First-principles data

Within detailed balance with unit sticking on optB88-vdW//rev-vdW-DF2, CH3CH2CH3 adsorbed on the Al/Cu-terminated (001) surface of η2-CuAl, indexed with b < c < a (remark: the same calculation in rev-vdW-DF2 missed its lab check on binding energies) is found to have a log10 k_des (s⁻¹) at 200 °C of 11.3, a log10 k_des (s⁻¹) at 300 °C of 11.9 and a log10 k_des (s⁻¹) at 400 °C of 12.2.
Within detailed balance with unit sticking on optB88-vdW//rev-vdW-DF2, Al(CH3)3 on the Al/Cu-terminated (101) facet of the θ phase of CuAl2 (remark: the same calculation in rev-vdW-DF2 missed its lab check on binding energies; some starts fell apart, so it may be short-lived) is found to have a log10 k_des (s⁻¹) at 200 °C of 8.4, a log10 k_des (s⁻¹) at 300 °C of 9.9 and a log10 k_des (s⁻¹) at 400 °C of 10.9.
SiCl3N(C(CH3)(NCH(CH3)2))(CH(CH3)2) adsorbed on Ni/Si-terminated NiSi(010) (axes b < a < c) was studied in detailed balance with unit sticking on optB88-vdW//rev-vdW-DF2 (remark: the same calculation in rev-vdW-DF2 missed its lab check on binding energies; a lower, chelated state may have been missed), where its log10 k_des (s⁻¹) at 200 °C equals 4.9, its log10 k_des (s⁻¹) at 300 °C equals 7.6 and its log10 k_des (s⁻¹) at 400 °C equals 9.4.
Al(EtCp)I2 adsorbed on Al-terminated Ni2Al3(10-11) was studied in detailed balance with unit sticking on optB88-vdW//rev-vdW-DF2 (remark: the same calculation in rev-vdW-DF2 missed its lab check on binding energies; an adsorbate's ring lies on the surface, and has nearly left its metal; some starts fell apart, so it may be short-lived), where its log10 k_des (s⁻¹) at 200 °C equals -14.0, its log10 k_des (s⁻¹) at 300 °C equals -8.3 and its log10 k_des (s⁻¹) at 400 °C equals -4.4.
the O3 adsorbate on Rh(100) was studied in detailed balance with unit sticking on optB88-vdW//rev-vdW-DF2 (remark: the same calculation in rev-vdW-DF2 missed its lab check on binding energies; a stray imaginary mode, so a lower structure may lie near; some starts fell apart, so it may be short-lived), where its log10 k_des (s⁻¹) at 200 °C equals -17.6, its log10 k_des (s⁻¹) at 300 °C equals -11.8 and its log10 k_des (s⁻¹) at 400 °C equals -7.7.
cyclo[CH2CH2CH2CHCH] adsorbed on Mo/N-terminated β-Mo2N(001) was studied in detailed balance with unit sticking on optB88-vdW//rev-vdW-DF2 (remark: the same calculation in rev-vdW-DF2 missed its lab check on binding energies), where its log10 k_des (s⁻¹) at 200 °C equals 0.7, its log10 k_des (s⁻¹) at 300 °C equals 3.8 and its log10 k_des (s⁻¹) at 400 °C equals 5.9.
Within detailed balance with unit sticking on optB88-vdW//rev-vdW-DF2, the CH3CHCH2 adsorbate on Ir(100) (remark: the same calculation in rev-vdW-DF2 missed its lab check on binding energies) is found to have a log10 k_des (s⁻¹) at 200 °C of 0.5, a log10 k_des (s⁻¹) at 300 °C of 3.4 and a log10 k_des (s⁻¹) at 400 °C of 5.4.
Within detailed balance with unit sticking on RPBE//rev-vdW-DF2, TaCp(CO)4 adsorbed on N-terminated ε-TaN(10-11) (remark: the same calculation in rev-vdW-DF2 missed its lab check on binding energies) is found to have a log10 k_des (s⁻¹) at 200 °C of 7.1, a log10 k_des (s⁻¹) at 300 °C of 9.3 and a log10 k_des (s⁻¹) at 400 °C of 10.9.
Within detailed balance with unit sticking on r2SCAN+rVV10//rev-vdW-DF2, HF adsorbed on the ZrAl3(110) surface, D0₂₃ structure, Al-terminated (remark: the same calculation in rev-vdW-DF2 missed its lab check on binding energies; some starts fell apart, so it may be short-lived) is found to have a log10 k_des (s⁻¹) at 200 °C of 11.2, a log10 k_des (s⁻¹) at 300 °C of 11.7 and a log10 k_des (s⁻¹) at 400 °C of 12.1.
CH3F adsorbed on Si-terminated Mo5Si3(110) was studied in detailed balance with unit sticking on r2SCAN+rVV10//rev-vdW-DF2 (remark: the same calculation in rev-vdW-DF2 missed its lab check on binding energies), where its log10 k_des (s⁻¹) at 200 °C equals 11.6, its log10 k_des (s⁻¹) at 300 °C equals 11.9 and its log10 k_des (s⁻¹) at 400 °C equals 12.1.
Hf(CH3)2Cp2 adsorbed on Si-terminated HfSi(210) (axes b < c < a) was studied in detailed balance with unit sticking on rev-vdW-DF2 (remark: this method missed its lab check on binding energies), where its log10 k_des (s⁻¹) at 200 °C equals 5.1, its log10 k_des (s⁻¹) at 300 °C equals 7.3 and its log10 k_des (s⁻¹) at 400 °C equals 8.9.
Within detailed balance with unit sticking on r2SCAN+rVV10//rev-vdW-DF2, H2O adsorbed on Ti5Si3(0001) exposing both Si and Ti atoms (remark: the same calculation in rev-vdW-DF2 missed its lab check on binding energies; run without spin, with rev-vdW-DF2's change with spin added; the program warned about an electronic state) is found to have a log10 k_des (s⁻¹) at 200 °C of 5.0, a log10 k_des (s⁻¹) at 300 °C of 6.7 and a log10 k_des (s⁻¹) at 400 °C of 7.8.